Benchmark for Cs2PbCl2I2 (I4/mmm)

Band gap. Calculations give 2.26 eV with PBEsol, 2.73 eV with r²SCAN+rVV10, 2.69 eV with BEEF-vdW, 3.83 eV with TASK, 2.28 eV with LDA, 3.08 eV with LAK, 2.82 eV with r2SCAN, 4.31 eV with DD-r²SCANH, 2.51 eV with PBE, 3.15 eV with HSE06, 3.26 eV with DD-r²SCANH with spin-orbit coupling, 3.24 eV with DD-RSH-CAM with spin-orbit coupling, 2.41 eV with optB88-vdW and 2.38 eV with WC. In the lab it is 3.01 eV (optical gap, diffuse reflectance) and 3.04 eV (optical gap, direct, exciton absorption subtracted, UV-vis diffuse reflectance).

Lattice constant a. Calculations give 5.722 Å with HSE06 and 5.697 Å with r2SCAN. Measurements give 5.638 Å (single crystal, 293 K, single-crystal X-ray diffraction).

Lattice constant c. Calculations give 19.38 Å with HSE06 and 19.19 Å with r2SCAN. Experiment gives 18.879 Å (K2NiF4 type, single crystal, 293 K, single-crystal XRD).